Computed values

## InGaZnO4 (amorphous, low density, 5.53 g/cm³), O atom (bonded to 3 In; to 4 In without the defect; 2.38 Å from the defect) at an O vacancy (charge 0; the missing O was bonded to 3 In and 1 Ga; nearest metals In at 1.7 Å, Ga at 1.8 Å, In at 2.4 Å, In at 2.6 Å and Zn at 3.3 Å)
HSE06 on r2SCAN geometries results
remark: such values missed their lab check; a learned potential made the glass
¹⁷O NMR quadrupolar coupling parameter C_Q: 4.80 MHz